Simulation summary

According to DFT (PBE), the (11-20) surface plane of hexagonal ZnKSb (No. 194) has a surface energy γ of 0.38 J/m^2.
According to DFT (r2SCAN), the (10-2) surface plane of monoclinic PdBaH (No. 14) has a surface energy γ of 0.48 J/m^2.
At the DFT (r2SCAN) level, the (102) surface plane of tetragonal Al₄PtCaSi₂ (No. 123) shows a surface energy γ of 0.85 J/m^2.
At the r2SCAN+rVV10 level, the (111) surface plane of cubic RuCa₂H₆ (No. 225) shows a surface energy γ of 0.73 J/m^2.
At the DFT (r2SCAN) level, the (11-20) surface of RaNi12B6 (R-3m) (no spin) shows a surface energy γ of 1.99 J/m^2.
At the DFT (r2SCAN) level, the (11-21) surface plane of hexagonal Sn₅Ir₆B₂ (No. 189) shows a surface energy γ of 1.48 J/m^2.
At the DFT (r2SCAN) level, the (100) surface plane of tetragonal Sn₄Pb₅Te₁₀ (No. 83) shows a surface energy γ of 0.21 J/m^2.
At the DFT (r2SCAN) level, the (11-20) surface plane of trigonal Al₃ScSiC₄ (No. 156) shows a surface energy γ of 2.45 J/m^2.
At the r2SCAN+rVV10 level, the (001) surface plane of tetragonal Hf₂Sb (No. 139) (same orientation, cut at a different position) shows a surface energy γ of 1.65 J/m^2.
At the r2SCAN+rVV10 level, the (101) surface plane of tetragonal HgZr₂H₂ (No. 139) shows a surface energy γ of 1.86 J/m^2.
According to DFT (PBE), the (001) surface of Ir2Be (I4/mmm) has a surface energy γ of 2.35 J/m^2.
At the r2SCAN+rVV10 level, the (001) surface plane of tetragonal bismuth oxide bromide shows a surface energy γ of 0.16 J/m^2.
At the DFT (PBE) level, the (010) surface of SrCe4Rh5 (Cmcm) shows a surface energy γ of 0.31 J/m^2.
At the DFT (PBE) level, the (331) surface of Y2RuPd (Fm-3m) shows a surface energy γ of 1.35 J/m^2.
According to DFT (PBE), the (0001) surface plane of hexagonal close-packed osmium has a surface energy γ of 3.00 J/m^2.
According to DFT (PBE), the (10-10) surface plane of hexagonal PtSr (No. 194) has a surface energy γ of 0.64 J/m^2.
According to DFT (r2SCAN), the (010) surface of Mg3Cu2Sb3 (Imm2) (another cut) has a surface energy γ of 0.76 J/m^2.
According to r2SCAN+rVV10, the (101) surface plane of tetragonal CoThSi₃ (No. 107) (ISPIN = 1) has a surface energy γ of 1.92 J/m^2.
According to DFT (r2SCAN), the (131) surface plane of orthorhombic PdLaGe₂ (No. 63) has a surface energy γ of 0.94 J/m^2.
According to r2SCAN+rVV10, the (331) surface of zinc-blende InP (F-43m) (remark: may be polar) has a surface energy γ of 1.08 J/m^2. Experiment gives InP (F-43m) a surface energy of 0.86 J/m² (single crystal, (110) face, indentation bend fracture).
According to optB86b-vdW, the (10-11) surface plane of trigonal BiSbBr₆ (No. 149) has a surface energy γ of 0.22 J/m^2.
At the r2SCAN+rVV10 level, the (001) surface plane of orthorhombic PaNaO₃ (No. 62) (same orientation, cut at a different position) (remark: may be polar) shows a surface energy γ of 1.69 J/m^2.
According to DFT (r2SCAN), the (0001) surface plane of hexagonal Cu₂La (No. 191) has a surface energy γ of 1.14 J/m^2.
At the r2SCAN+rVV10 level, the (001) surface plane of beta-Bi₂Pd shows a surface energy γ of 0.37 J/m^2.
At the r2SCAN+rVV10 level, the (0001) surface of RbNa3Li2Sb2 (R-3m) (another cut) (remark: may be polar) shows a surface energy γ of 0.51 J/m^2.
At the DFT (PBE) level, the (0001) surface of CsPa2As3 (P-3m1) shows a surface energy γ of 0.32 J/m^2.
According to DFT (PBE), the (211) surface plane of alpha-tin (No. 227) has a surface energy γ of 0.57 J/m^2. In experiments on Sn (phase not stated), the mean surface energy is 0.685 J/m² (at high temperature, zero creep).
At the DFT (r2SCAN) level, the (010) surface of KNb2O4 (Pmm2) (another cut) shows a surface energy γ of 0.98 J/m^2.
According to DFT (r2SCAN), the (001) surface plane of tetragonal Ir₂BaSi₂ (No. 139) has a surface energy γ of 0.86 J/m^2.
At the DFT (r2SCAN) level, the (01-15) surface of MoB2P4 (R3m) (remark: may be polar) shows a surface energy γ of 1.98 J/m^2.
At the DFT (r2SCAN) level, the (10-10) surface plane of trigonal B₄AsP₃ (No. 156) (remark: may be polar) shows a surface energy γ of 1.90 J/m^2.
At the DFT (PBE) level, the (010) surface plane of orthorhombic SnAgSr (No. 62) shows a surface energy γ of 0.63 J/m^2.